Simulation summary

* MgHg₄Te₅ in Cm: LDA calculated ε(lowest unoccupied) − ε(highest occupied) 0.000 eV
* 2H-WTe₂ in P6₃/mmc, gold dopant on a tungsten site (Au_{W}), 1 in 8: HSE06 calculated ε(lowest unoccupied) − ε(highest occupied) 0.000 eV
* Mo4S7Te in Cm, neutral Mo vacancy (site 4 of 4), 24-atom cell: LDA calculated ε(lowest unoccupied) − ε(highest occupied) 0.000 eV
* kusachiite (Bi₂CuO₄), zinc dopant on a bismuth site (Zn_{Bi}), 1 in 8: HISS (remark: not the ground state) calculated ε(lowest unoccupied) − ε(highest occupied) 0.128 eV, total spin moment m_s of the cell 3 μ_B, maximum atom-resolved spin moment 0.739 μ_B
* TiVO4 in Pmc21, Bi substituting for V, 1 in 4: LDA calculated ε(lowest unoccupied) − ε(highest occupied) 0.231 eV
* Cd8S5SeTe2 in Pmm2, As substituting for Te, 1 in 4: LDA calculated ε(lowest unoccupied) − ε(highest occupied) 0.000 eV
* In₄NP₂As in Pm, tin dopant on an arsenic site (Sn_{As}), 1 in 4: PBEsol calculated ε(lowest unoccupied) − ε(highest occupied) 0.000 eV
* Bi₂Sb₄SeTe₈ in P3m1, neutral missing bismuth atom (v_{Bi}) (site 1 of 2), 45-atom cell: HSE06+D3(BJ) calculated ε(lowest unoccupied) − ε(highest occupied) 0.000 eV
* Sn₈Si₇C in Cm, indium dopant on a tin site (In_{Sn}) (site 2 of 8), 1 in 24: LDA calculated ε(lowest unoccupied) − ε(highest occupied) 0.000 eV
* K₃FeO₂ in P4₁2₁2, nitrogen dopant on an oxygen site (N_{O}), 1 in 8: r2SCAN calculated ε(lowest unoccupied) − ε(highest occupied) 0.028 eV
* CaInVF6 in P312: HSE06 calculated ε(lowest unoccupied) − ε(highest occupied) 3.207 eV, maximum atom-resolved spin moment 1.657 μ_B
* Pb₄SnSe₅ in R3̄m, sulfur dopant on a selenium site (S_{Se}) (site 2 of 3), 20% S: HISS+SOC calculated ε(lowest unoccupied) − ε(highest occupied) 0.098 eV
* Pb₄Se₃Te in C2/m, neutral missing selenium atom (v_{Se}) (site 2 of 3), 32-atom cell: PBEsol calculated ε(lowest unoccupied) − ε(highest occupied) 0.000 eV
* ZrSn₃S₇Se in P1, arsenic dopant on a sulfur site (As_{S}) (site 3 of 7), 1 in 14: r²SCAN+D3(BJ)-ATM calculated ε(lowest unoccupied) − ε(highest occupied) 0.032 eV
* wadsleyite (Mg2SiO4) in Imma, Bi substituting for Mg (site 1 of 3), 1 in 8: DD-r²SCANH calculated ε(lowest unoccupied) − ε(highest occupied) 3.491 eV, total spin moment m_s of the cell 1 μ_B, maximum atom-resolved spin moment 0.410 μ_B
* Cd₅HgTe₆ in R3, neutral missing cadmium atom (v_{Cd}) (site 2 of 3), 24-atom cell: DD-r²SCANH calculated ε(lowest unoccupied) − ε(highest occupied) 0.000 eV
* hexagonal ZnTiO₃, vanadium dopant on a zinc site, 12.5% V: r²SCAN50 calculated ε(lowest unoccupied) − ε(highest occupied) 5.811 eV, total spin moment m_s of the cell 3 μ_B, maximum atom-resolved spin moment 2.445 μ_B
* Ba₉LaAu₄Bi₂ in P1, close pair: r2SCAN calculated ε(lowest unoccupied) − ε(highest occupied) 0.000 eV
* Ti₄SnTe₈ in R3̄m, neutral nitrogen interstitial defect (Nᵢ), 26-atom cell: HISS (remark: doubtful: the moment doesn't fit the electron count, so bands are partly filled on this k-mesh) calculated ε(lowest unoccupied) − ε(highest occupied) 0.000 eV, total spin moment m_s of the cell 3.5 μ_B, maximum atom-resolved spin moment 0.966 μ_B
* CdHg3ZnSe5 in Imm2, Bi substituting for Se (site 4 of 5), 1 in 15: HSE06 calculated ε(lowest unoccupied) − ε(highest occupied) 0.000 eV
* Sn₂Si₅Ge₇ in I4̄m2, antimony dopant on a germanium site (Sb_{Ge}) (site 1 of 4), 1 in 14: r²SCAN+SOC calculated ε(lowest unoccupied) − ε(highest occupied) 0.000 eV
* RhTeCl, neutral Rh vacancy in a sheet, 36-atom cell: PBEsol calculated ε(lowest unoccupied) − ε(highest occupied) 0.216 eV
* K₂SnHfSe₄ in P2/m, neutral missing tin atom (v_{Sn}), 32-atom cell: mTASK calculated ε(lowest unoccupied) − ε(highest occupied) 0.614 eV
* GaAl₅N₄P₂ in Cm, germanium dopant on a phosphorus site (Ge_{P}) (site 2 of 2), 1 in 8: AM05 calculated ε(lowest unoccupied) − ε(highest occupied) 0.000 eV